Calculated properties

We ran scalar-relativistic MP2 on an isolated system of one neutral selenium atom and one neutral osmium atom (lowest-energy electronic solution found, classical scattering integral over the repulsive part of the pair potential, energy as E_CM) (remark: not checked against measurements) and found that its transport cross section at 100 eV is 4.72 Å², its transport cross section at 300 eV is 3.12 Å², its transport cross section at 1000 eV is 1.76 Å² and its transport cross section at 3000 eV is 0.982 Å².
When an O atom (bonded to 2 In and 1 Ga; 2.67 Å from the defect) at interstitial H (charge -1; as a hydroxyl; nearest metals In at 2.4 Å, Ga at 2.5 Å, In at 2.5 Å, In at 2.7 Å and Ga at 3.0 Å) in amorphous In-Ga oxide (In:Ga = 1:1) is calculated with LAK on r²SCAN geometries (remark: such values missed their lab check; a learned potential made the glass; metals trap two of the electrons, and in HSE06 such forms are almost never as stable as charge +1; includes a lasting rearrangement of the glass), the ¹⁷O quadrupole coupling constant (C_Q) is 4.13 MHz.
We ran r2SCAN on a Zn atom (bonded to 4 O; 2.19 Å from the defect) at an O vacancy (charge 0; the missing O was bonded to 1 In and 3 Zn; nearest metals In at 1.6 Å, Zn at 1.8 Å, Zn at 2.2 Å, Zn at 2.6 Å and In at 3.2 Å) in non-crystalline InGaZnO4 (remark: such values missed their lab check; a learned potential made the glass) and found that its zinc-67 quadrupolar coupling C_Q is 36.1 MHz and its quadrupole asymmetry parameter η is 0.45.
We ran optB88-vdW//r²SCAN+rVV10 on the reaction [C6H5N]H* + Hf(NMe2)4 → [C6H5N]Hf(NMe2)3* + HNMe2 (Hf(NMe2)4 = tetrakis(dimethylamido)hafnium) at a full inhibitor layer of aniline (bound by aniline + OH* → C6H6N* + H2O; 3.9 per nm²) on amorphous Ta2O5 with 4.7 OH/nm² (supercell area of 1.27 nm²) (remark: not checked against measurements; from a constrained structure, not a true saddle; one patch of a glass that a learned potential made; the slab has a lower form) and found that its saddle-point energy relative to the isolated reactants is 0.41 eV and its activation barrier from the adsorbed state is 1.42 eV.
When the V_Zn–F_O pair in wurtzite ZnO (charge +1, spin 1, about Cs symmetry, nucleus: O with 4 Zn at 1.95 to 1.98 Å, 3.03 Å from the atom with the most spin, mean of 2 alike) is calculated with DD-PBE0 on HSE06 geometries, the isotropic ¹⁷O HFCC is -1.67 MHz, the ¹⁷O anisotropic HFCC A_aniso (A∥ = A_iso + 2A_aniso) is -2.93 MHz, the ¹⁷O NQCC is -0.62 MHz and the N↑ − N↓ in the atom's Voronoi cell is 0.031 electrons.
When HfCl4 adsorbed on a full inhibitor layer of trimethoxy(propyl)silane (bound by Si(nPr)(OMe)3 + H* → SiC5H13O2* + CH4O; 2.5 per nm²), less one molecule per cell, on amorphous HfO2 with 6.7 OH/nm² (1.19 nm² supercell, gas pressure 10 Pa) is calculated with transition-state theory on optB88-vdW//r²SCAN+rVV10 (remark: not checked against measurements; one patch of a glass that a learned potential made; with estimated vibrations), the log10 of the fractional coverage of physisorbed or chemisorbed intact molecules in equilibrium with the gas at 250 °C, not counting reactions is 0.0.
When oxygen vacancy (V_O) close to the interface between amorphous SiO2 and amorphous InGaZnO4 (model 2) (1.8 Å into the amorphous SiO2 from interface 1, total charge +1, reaction: among the atoms of Si-H-Si, a step that breaks In-O, In-O, Zn-O, O-Si and Si-H and forms In-O, In-O, Si-Si and O-H) is calculated with r²SCAN + transition-state theory with a kT/h prefactor (remark: one path at one site in one model; a more direct path may be much lower; more than one step, with one saddle converged; not checked against measurements), the log10 of the ZPE-corrected forward rate constant in s⁻¹ at 125 °C is -30.3 and the log10 of the ZPE-corrected forward rate constant in s⁻¹ at 400 °C is -12.4.
We ran HSE06 on the point defect Mg_Al in rhombohedral perovskite LaAlO3 (charge-state-specific ground-state geometry) (remark: rough, as the host's stress is far from linear; the supercell may bias an open shell's anisotropy; not checked against measurements) and found that its formation energy shift per percent of tensile biaxial (001) strain, q = +1, at E_F = E_V is -258 meV/%, its strain derivative of the defect formation energy for uniaxial stress along [100] (tensile strain positive), charge state +1, E_F at the VBM, minimum over defect orientations is -67 meV/% and its upper limit over orientations of the formation energy vs. tensile strain slope, uniaxial stress along [100], charge +1, Fermi energy at the valence band edge is -41 meV/%.
When a 3-atom Sn cluster on monolayer MoS2 (unreacted with the surface) is calculated with PBEsol (remark: the same calculation in r2SCAN+rVV10 missed its lab check), the energy of the heaped or upright form less the flat-lying form is 0.30 eV.
We ran rev-vdW-DF2//r²SCAN+rVV10 on the reaction AlMe3 → AlMe2* + Me* (AlMe3 = trimethylaluminium) at a full inhibitor layer of aniline (bound by aniline → C6H6N* + ½ H2; 1.9 per nm²) on clean ruthenium (0001) surface (supercell area of 1.57 nm²) (remark: not checked against measurements) and found that its reaction energy to the adsorbed products, relative to the separated reactants is -1.38 eV.
We ran r²SCAN+rVV10 on the band of the symmetric Si-H stretch of SiH3 bonded to Si (one mode per cell) at the reacting site after the step SiH4(g) → SiH3* + H* (at the two atoms of one dimer (bare Si and bare Si)) on clean Si0.25Ge0.75(001)-2×1 (2.5 nm² cell) (remark: the product may have lower forms) and found that its ν̃_harm is 2187 cm^-1, its Morse-corrected vibrational frequency is 2109 cm^-1 and its harmonic wavenumber with deuterium substituted for hydrogen is 1557 cm^-1.
When an antiparallel bilayer of PtSe2 on ZrS2 in AbC AcB stacking (sites lettered from the bottom, anions in capitals, strained to a common lattice) is calculated with HSE06 on r²SCAN+rVV10 geometries (remark: not checked against measurements), the valence-band maximum (VBM) at Γ vs. vacuum above the slab is -6.083 eV, the VBM weight on layer 1 from the bottom is 0.00 %, the VBM weight on layer 2 from the bottom is 100 %, the CBM energy at the M point referenced to the top-surface vacuum level is -5.113 eV, the fraction of the CBM probability density in layer 1 from the bottom is 99 % and the fraction of the CBM probability density in layer 2 from the bottom is 1 %.
We ran transition-state theory with Eckart tunneling on PW6B95-D3(BJ)//ωB97X-D3(BJ) on Al(CH3)2Cl + SiH2Cl2 → Al(SiHCl2)(CH3)2 + HCl (silylation, gas phase) (remark: not checked against measurements) and found that its log10 of the high-pressure-limit rate constant (cm³ molecule⁻¹ s⁻¹) at 100 °C is -36.5, its log10 of the high-pressure-limit rate constant (cm³ molecule⁻¹ s⁻¹) at 200 °C is -31.8, its log10 of the high-pressure-limit rate constant (cm³ molecule⁻¹ s⁻¹) at 300 °C is -28.7 and its log10 of the high-pressure-limit rate constant (cm³ molecule⁻¹ s⁻¹) at 400 °C is -26.5.
We ran r²SCAN+rVV10 on a cluster of 4 Ag atoms on α-cristobalite SiO2(101) with 4.9 surface F per nm² (most stable three-dimensional or standing geometry) and found that its minimum Ag–Ag distance within the cluster is 2.57 Å, its shortest interatomic distance to O in the surface is 2.57 Å, its net Bader charge of the cluster is 0.10 e, its cluster net spin magnetic moment from Hirshfeld analysis is 0.0 μ_B and its cluster/support interaction energy with the isolated cluster kept at its adsorbed geometry (positive for attraction) is 0.72 eV.
When the N-for-O substitution in amorphous In-Ga oxide with 1 In to every 2 Ga (O site, original bond lengths 1.82 Å (Ga), 2.10 Å (In), 2.21 Å (In)) is calculated with HISS (remark: a learned potential made the glass; not checked against measurements, and a related check on crystals missed; one site in one model), the (+/−) defect level below the bottom of the conduction band is 1.58 eV and the (+/−) defect level above the top of the valence band is 2.20 eV.
We ran ωB97M-V//ωB97X-D3(BJ) on electron-attachment-induced NH3 loss from gas-phase TiF3(NH3) giving TiF3⁻ (remark: not checked against measurements) and found that its thermodynamic threshold (T = 0 K) is -0.04 eV.